First-principles data

With scalar-relativistic LDA, we obtain for an isolated neutral Cl–Pb atom pair (lowest electronic state found, relative to the separate atoms) (remark: not checked against measurements; lacks spin-orbit coupling, which matters here) an E_int at R = 1.6 Å of 10.67 eV, an E_int at R = 1.8 Å of 1.556 eV, an E_int at R = 2 Å of -2.511 eV and an E_int at R = 2.2 Å of -4.125 eV. Calculations on an isolated pair of neutral Ne and Br atoms (lowest electronic state found, relative to the separate atoms) with scalar-relativistic LDA (remark: not checked against measurements) yield an E_int at R = 1 Å of 54.58 eV, an E_int at R = 1.1 Å of 34.95 eV, an E_int at R = 1.2 Å of 23.17 eV, an E_int at R = 1.3 Å of 15.79 eV, an E_int at R = 1.4 Å of 10.89 eV and an E_int at R = 1.5 Å of 7.492 eV. With scalar-relativistic Hartree-Fock, we obtain for an isolated neutral Cd–Tl atom pair (lowest electronic state found, relative to the separate atoms) (remark: not checked against measurements; lacks spin-orbit coupling, which matters here) an E_int at R = 1.2 Å of 147.0 eV, an E_int at R = 1.3 Å of 96.56 eV, an E_int at R = 1.4 Å of 63.48 eV, an E_int at R = 1.5 Å of 42.03 eV, an E_int at R = 1.6 Å of 28.09 eV and an E_int at R = 1.8 Å of 13.01 eV. Calculations on an isolated neutral Cr–Ta atom pair (lowest electronic state found, relative to the separate atoms) with scalar-relativistic Hartree-Fock (remark: not checked against measurements; lacks spin-orbit coupling, which matters here) yield an E_int at R = 1 Å of 127.6 eV, an E_int at R = 1.1 Å of 77.94 eV, an E_int at R = 1.2 Å of 48.52 eV, an E_int at R = 1.3 Å of 31.03 eV, an E_int at R = 1.4 Å of 20.48 eV and an E_int at R = 1.5 Å of 13.83 eV. Calculations on an isolated neutral Ir–Pt atom pair (lowest electronic state found, relative to the separate atoms) with scalar-relativistic Hartree-Fock (remark: not checked against measurements) yield an E_int at R = 0.45 Å of 7873.1 eV, an E_int at R = 0.5 Å of 5482.6 eV, an E_int at R = 0.6 Å of 2805.6 eV, an E_int at R = 0.7 Å of 1551.5 eV, an E_int at R = 0.8 Å of 893.9 eV and an E_int at R = 0.9 Å of 529.0 eV. Calculations on an isolated neutral Zr–Pb atom pair (lowest electronic state found, relative to the separate atoms) with scalar-relativistic MP2 (remark: not checked against measurements; lacks spin-orbit coupling, which matters here; less sure, as one determinant describes the pair poorly) yield an E_int at R = 1.8 Å of 10.79 eV and an E_int at R = 2.6 Å of -1.389 eV. Calculations on an isolated neutral Tc–Bi atom pair (lowest electronic state found, relative to the separate atoms) with scalar-relativistic ωB97M-V (remark: not checked against measurements; lacks spin-orbit coupling, which matters here) yield an E_int at R = 1.2 Å of 133.8 eV, an E_int at R = 1.3 Å of 89.24 eV, an E_int at R = 1.4 Å of 59.47 eV, an E_int at R = 1.5 Å of 39.57 eV, an E_int at R = 1.6 Å of 25.80 eV and an E_int at R = 1.8 Å of 9.772 eV. With scalar-relativistic LDA, we obtain for an isolated neutral Ir–Tl atom pair (lowest electronic state found, relative to the separate atoms) (remark: not checked against measurements; lacks spin-orbit coupling, which matters here) an E_int at R = 2 Å of 0.076 eV, an E_int at R = 2.2 Å of -2.620 eV and an E_int at R = 2.4 Å of -3.464 eV. With scalar-relativistic PBE0, we obtain for an isolated neutral Ca–Cd atom pair (lowest electronic state found, relative to the separate atoms) (remark: not checked against measurements) an E_int at R = 0.25 Å of 9941.4 eV, an E_int at R = 0.3 Å of 6602.0 eV, an E_int at R = 0.35 Å of 4444.1 eV, an E_int at R = 0.4 Å of 3116.8 eV, an E_int at R = 0.45 Å of 2258.2 eV and an E_int at R = 0.5 Å of 1679.6 eV. With scalar-relativistic PBE0, we obtain for an isolated pair of neutral Ar and Bi atoms (lowest electronic state found, relative to the separate atoms) (remark: not checked against measurements) an E_int at R = 0.3 Å of 8649.8 eV, an E_int at R = 0.35 Å of 5845.1 eV, an E_int at R = 0.4 Å of 4061.3 eV, an E_int at R = 0.45 Å of 2894.1 eV, an E_int at R = 0.5 Å of 2121.2 eV and an E_int at R = 0.6 Å of 1219.7 eV. Calculations on an isolated pair of neutral C and Ar atoms (lowest electronic state found, relative to the separate atoms) with scalar-relativistic ωB97M-V (remark: not checked against measurements) yield an E_int at R = 0.1 Å of 8156.3 eV, an E_int at R = 0.125 Å of 5743.0 eV, an E_int at R = 0.15 Å of 4260.3 eV, an E_int at R = 0.2 Å of 2574.9 eV, an E_int at R = 0.25 Å of 1656.9 eV and an E_int at R = 0.3 Å of 1107.4 eV. Calculations on an isolated neutral Si–Sc atom pair (lowest electronic state found, relative to the separate atoms) with scalar-relativistic PBE0 (remark: not checked against measurements) yield an E_int at R = 0.45 Å of 908.7 eV, an E_int at R = 0.5 Å of 675.3 eV, an E_int at R = 0.6 Å of 403.2 eV, an E_int at R = 0.7 Å of 262.6 eV, an E_int at R = 0.8 Å of 177.9 eV and an E_int at R = 0.9 Å of 117.4 eV. With scalar-relativistic MP2, we obtain for an isolated neutral Ni–Tc atom pair (lowest electronic state found, relative to the separate atoms) (remark: not checked against measurements; less sure, as one determinant describes the pair poorly; far from CCSD(T), as second order isn't enough) an E_int at R = 1.3 Å of 20.67 eV, an E_int at R = 1.4 Å of 10.26 eV and an E_int at R = 1.6 Å of 1.503 eV. Calculations on an isolated neutral Mo–Pd atom pair (lowest electronic state found, relative to the separate atoms) with scalar-relativistic PBE0 (remark: not checked against measurements) yield an E_int at R = 2.2 Å of -0.891 eV. Calculations on an isolated pair of neutral Li and Nb atoms (lowest electronic state found, relative to the separate atoms) with scalar-relativistic MP2 (remark: not checked against measurements; less sure, as one determinant describes the pair poorly) yield an E_int at R = 2.2 Å of -0.439 eV. With scalar-relativistic PBE0, we obtain for an isolated neutral Si–Kr atom pair (lowest electronic state found, relative to the separate atoms) (remark: not checked against measurements) an E_int at R = 0.2 Å of 9510.7 eV, an E_int at R = 0.25 Å of 5909.8 eV, an E_int at R = 0.3 Å of 3841.4 eV, an E_int at R = 0.35 Å of 2620.9 eV, an E_int at R = 0.4 Å of 1871.2 eV and an E_int at R = 0.45 Å of 1386.3 eV. Calculations on an isolated neutral Cl–Ru atom pair (lowest electronic state found, relative to the separate atoms) with scalar-relativistic PBE0 (remark: not checked against measurements) yield an E_int at R = 0.25 Å of 8042.0 eV, an E_int at R = 0.3 Å of 5319.4 eV, an E_int at R = 0.35 Å of 3702.1 eV, an E_int at R = 0.4 Å of 2583.0 eV, an E_int at R = 0.45 Å of 1844.4 eV and an E_int at R = 0.5 Å of 1355.3 eV. With scalar-relativistic r²SCAN, we obtain for an isolated neutral Pd–Os atom pair (lowest electronic state found, relative to the separate atoms) (remark: not checked against measurements) an E_int at R = 0.4 Å of 7846.4 eV, an E_int at R = 0.45 Å of 5426.6 eV, an E_int at R = 0.5 Å of 3846.6 eV, an E_int at R = 0.6 Å of 2084.7 eV, an E_int at R = 0.7 Å of 1193.3 eV and an E_int at R = 0.8 Å of 693.3 eV. With scalar-relativistic PBE0, we obtain for an isolated neutral In–I atom pair (lowest electronic state found, relative to the separate atoms) (remark: not checked against measurements) an E_int at R = 0.8 Å of 741.3 eV, an E_int at R = 0.9 Å of 473.3 eV, an E_int at R = 1 Å of 300.0 eV, an E_int at R = 1.1 Å of 191.6 eV, an E_int at R = 1.2 Å of 124.2 eV and an E_int at R = 1.3 Å of 81.72 eV. With scalar-relativistic ωB97M-V, we obtain for an isolated neutral He–Kr atom pair (lowest electronic state found, relative to the separate atoms) (remark: the same calculation in r2SCAN missed its lab check on noble gases' repulsion below 80 eV) an E_int at R = 0.3 Å of 628.8 eV, an E_int at R = 0.35 Å of 451.3 eV, an E_int at R = 0.4 Å of 335.9 eV, an E_int at R = 0.45 Å of 254.7 eV, an E_int at R = 0.5 Å of 194.7 eV and an E_int at R = 0.6 Å of 116.5 eV. Calculations on an isolated neutral Cd–Hf atom pair (lowest electronic state found, relative to the separate atoms) with scalar-relativistic Hartree-Fock (remark: not checked against measurements; lacks spin-orbit coupling, which matters here) yield an E_int at R = 1.8 Å of 12.07 eV, an E_int at R = 2 Å of 6.387 eV, an E_int at R = 2.2 Å of 3.454 eV, an E_int at R = 2.4 Å of 1.923 eV, an E_int at R = 2.6 Å of 1.112 eV and an E_int at R = 2.8 Å of 0.653 eV. Calculations on an isolated neutral Pd–W atom pair (lowest electronic state found, relative to the separate atoms) with scalar-relativistic Hartree-Fock (remark: not checked against measurements) yield an E_int at R = 0.9 Å of 396.5 eV and an E_int at R = 1 Å of 239.4 eV. With scalar-relativistic CCSD(T), we obtain for an isolated pair of neutral Cl and Bi atoms (lowest electronic state found, relative to the separate atoms) (remark: not checked against measurements) an E_int at R = 0.9 Å of 270.9 eV. With scalar-relativistic MP2, we obtain for an isolated pair of neutral Si and Ge atoms (lowest electronic state found, relative to the separate atoms) (remark: not checked against measurements) an E_int at R = 1.1 Å of 43.34 eV, an E_int at R = 1.2 Å of 28.17 eV, an E_int at R = 1.3 Å of 17.84 eV, an E_int at R = 1.4 Å of 10.69 eV, an E_int at R = 1.5 Å of 5.758 eV and an E_int at R = 1.6 Å of 2.425 eV.